Calculated properties

## SrC2 in C2/m
AM05 results
remark: doubtful: it includes the strain energy of another functional's geometry
energy relative to the P-1 (form 1) structure: -6.290 meV/atom